Within WC, Rb2LuScS4 in P-3m1, No. 164 is found to have a hole effective mass mh* harmonically averaged over directions of 0.581 m0. Within TASK, CdHgZn2Te4 in P3m1, No. 156 is found to have a hole effective mass mh* harmonically averaged over directions of 0.260 m0. Within r2SCAN, AuRhS2 in R-3m, No. 166 is found to have a hole effective mass mh* harmonically averaged over directions of 0.816 m0, a G_VRH of 36.58 GPa, a Hill-averaged Young's modulus of 99.31 GPa, a single-crystal elastic constant C11 of 151.4 GPa and a single-crystal elastic constant C12 of 64.47 GPa. LaNiSb in F-43m, No. 216 was studied in mBJ, where its hole effective mass mh* harmonically averaged over directions equals 0.273 m0. Li2Nb2Se3O in P3m1, No. 156 was studied in MS-PBEl, where its hole effective mass mh* harmonically averaged over directions equals 0.934 m0. Within PBEsol+U, ZnHfS3 in R-3c, No. 167 is found to have a hole effective mass mh* harmonically averaged over directions of 0.352 m0. Within r2SCAN, MgCdZnO3 in R3m (remark: doubtful) is found to have a hole effective mass mh* harmonically averaged over directions of 0.828 m0. Within rev-vdW-DF2, Cs2Ag2HfSe2S2 in C2, No. 5 (remark: doubtful) is found to have a hole effective mass mh* harmonically averaged over directions of 0.892 m0. Within r2SCAN, In2AlGaSbAs3 in Cm, No. 8 (remark: doubtful: the gap is so narrow that the bands may be inverted) is found to have a hole effective mass mh* harmonically averaged over directions of 0.063 m0. Within PBEsol, Be2Si2AsP3 in C2, No. 5 is found to have a hole effective mass mh* harmonically averaged over directions of 0.286 m0, a G_VRH of 67.34 GPa, a Hill-averaged Young's modulus of 163.1 GPa, a highest zone-center phonon frequency of the computed cell of 600.9 1/cm, an enthalpy of mixing ΔH_mix from the I-42d end members BeSiP2 and BeSiAs2 of 3.799 meV per atom and a Poisson's ratio (Voigt–Reuss–Hill average) of 0.211. Cd3ZnS2Te2 in P3m1 was studied in TASK, where its hole effective mass mh* harmonically averaged over directions equals 0.392 m0. Within PBEsol+D3, BaSe2S in P-421m is found to have a hole effective mass mh* harmonically averaged over directions of 0.633 m0, a G_VRH of 22.66 GPa, a Hill-averaged Young's modulus of 56.80 GPa, a single-crystal elastic constant C11 of 55.96 GPa and a single-crystal elastic constant C12 of 36.10 GPa. Within r2SCAN+rVV10, Ba2SnF6 in Immm is found to have a hole effective mass mh* harmonically averaged over directions of 2.589 m0. In2AsPSe6Te2 in P1, No. 1 was studied in vdW-DF-cx, where its hole effective mass mh* harmonically averaged over directions equals 0.217 m0. Within PBEsol, MnSc2S2Se2 in P1, No. 1 (remark: doubtful) is found to have a hole effective mass mh* harmonically averaged over directions of 1.824 m0. aluminum orthoniobate in F-43m, No. 216 was studied in optB88-vdW (remark: doubtful), where its hole effective mass mh* harmonically averaged over directions equals 2.381 m0. RbH2PO3S in Cm, No. 8 was studied in PBEsol (remark: doubtful), where its hole effective mass mh* harmonically averaged over directions equals 6.921 m0. Within mTASK, SrAl2Te2Se2 in Pnc2, No. 30 is found to have a hole effective mass mh* harmonically averaged over directions of 0.456 m0. Within BEEF-vdW, Al3BP3N in Pmm2, No. 25 is found to have a hole effective mass mh* harmonically averaged over directions of 0.568 m0. Sr2As2O2S3 in C2/m was studied in PBEsol, where its hole effective mass mh* harmonically averaged over directions equals 0.369 m0, its G_VRH equals 28.89 GPa, its Hill-averaged Young's modulus equals 71.77 GPa, its Poisson's ratio (Voigt–Reuss–Hill average) equals 0.242 and its longitudinal sound speed in the polycrystalline material equals 4.471 km s⁻¹. Within SCAN, GaAl4As5 in I-4m2, No. 119 is found to have a hole effective mass mh* harmonically averaged over directions of 0.231 m0. AgZn2AlO4 in I-42m, No. 121 was studied in LMBJ (remark: doubtful), where its hole effective mass mh* harmonically averaged over directions equals 3.081 m0. Within r2SCAN, Cs2AgTlCl4F2 in I4/mmm, No. 139 (remark: doubtful) is found to have a hole effective mass mh* harmonically averaged over directions of 0.666 m0. In3PAs2 in Pmm2, No. 25 was studied in r2SCAN, where its hole effective mass mh* harmonically averaged over directions equals 0.076 m0. In3Al3P5Sb in Cm was studied in PBEsol+D3, where its hole effective mass mh* harmonically averaged over directions equals 0.268 m0. Within optB88-vdW, CsKH2 in R3m, No. 160 is found to have a hole effective mass mh* harmonically averaged over directions of 0.904 m0, a G_VRH of 8.53 GPa, a Hill-averaged Young's modulus of 20.91 GPa, a single-crystal elastic constant C11 of 23.96 GPa and a single-crystal elastic constant C12 of 9.02 GPa. Ga5AlAs4Sb2 in Pmm2, No. 25 was studied in r2SCAN, where its hole effective mass mh* harmonically averaged over directions equals 0.232 m0. Within AM05, NaLiZrF6 in P312, No. 149 (remark: doubtful) is found to have a hole effective mass mh* harmonically averaged over directions of 6.823 m0. Ag3ScCl6 in R-3, No. 148 was studied in r2SCAN (remark: doubtful), where its hole effective mass mh* harmonically averaged over directions equals 1.159 m0. Within r2SCAN+D3(BJ)-ATM, HgRh2O4 in Fd-3m is found to have a hole effective mass mh* harmonically averaged over directions of 1.288 m0. Ba3Zn3SbAs2H3 in R3, No. 146 was studied in r2SCAN, where its hole effective mass mh* harmonically averaged over directions equals 1.203 m0. Pb2Zn2Se3Te in R3m was studied in mTASK, where its hole effective mass mh* harmonically averaged over directions equals 0.615 m0.